Calculated properties

Compound	Symmetry	Case	Functional	Remark	Result
Dy2CuAu	Fm-3m	-	SCAN+rVV10	-	volume 21.3 Å³ per atom
molybdenum monoboride	I4_1/amd	+0.75% shear strain between [110] and [001]	r2SCAN	-	mean distance to the nearest neighbour 2.085 Å; shortest distance from B to its first shell of neighbours 1.862 Å; longest distance from B to its first shell of neighbours 1.874 Å
Ga4PN3	Cm	-	r2SCAN	-	density 5.440 g/cm³; mean distance to the nearest neighbour 2.013 Å; lattice constant a 12.43 Å; lattice constant b 3.357 Å; lattice constant c 5.809 Å; β of the conventional cell 117.6 °
MnP-type PdSi	Pnma	-3% biaxial strain in the (001) plane, other dimensions held	PET-OMAD-S (machine-learned potential)	without LO-TO splitting	top optical phonon 414 cm⁻¹